Calculated properties

Formula  System  Theory  Remark  Net s spin on the atom (in its PAW sphere) [electrons]
amorphous InGaZnO4  H atom (neighbours Ga at 1.68 Å (which has 4 O), In at 2.05 Å (5 O); nearest O at 2.49 and 2.50 Å) at an O vacancy holding two H (charge +1; as two H on metals; the missing O was bonded to 2 In, 1 Ga and 1 Zn; nearest metals Ga at 2.1 Å, In at 2.2 Å, Zn at 2.3 Å, In at 2.5 Å and Zn at 3.2 Å)  HSE06 on r2SCAN geometries  a learned potential made the glass; the structure isn't a minimum in HSE06; this form is never the stable one in HSE06  0.001